First-principles data

According to DFT (r2SCAN), K3Sr2OsO6 [C2/m] has a magnetic moment per atom of 0.00 μ_B/atom.
At the r2SCAN+U+rVV10 level, FeAuBr3Cl [P1] shows a magnetic moment per atom of 0.00 μ_B/atom.
At the DFT (r2SCAN) level, Sr8Rh2Pd [P-1] shows a magnetic moment per atom of 0.07 μ_B/atom.
At the DFT (r2SCAN) level, Zr8Fe2Pd [C2/m] shows a magnetic moment per atom of 0.00 μ_B/atom.
According to DFT (r2SCAN), K2Np3VO12 [C2/m] has a magnetic moment per atom of 0.11 μ_B/atom.
At the DFT (r2SCAN) level, MgOsF6 [R-3] shows a magnetic moment per atom of 0.25 μ_B/atom.
At the DFT (r2SCAN) level, Pb2MnAlS5 [Cmc21] shows a magnetic moment per atom of 0.00 μ_B/atom.
According to DFT (r2SCAN), Fe3Ni3Si2 [Pmmm] has a magnetic moment per atom of 0.00 μ_B/atom.
According to r2SCAN+rVV10, RaGdCuSe3 [Cmcm] has a magnetic moment per atom of 0.00 μ_B/atom.
At the r2SCAN+rVV10 level, UHfSe4 [C2/m] shows a magnetic moment per atom of 0.33 μ_B/atom.
At the r2SCAN+U+rVV10 level, Mn2IrBr8 [C2/m] shows a magnetic moment per atom of 0.82 μ_B/atom.
According to r2SCAN+rVV10, BaLaSb [I4/mmm] has a magnetic moment per atom of 0.26 μ_B/atom.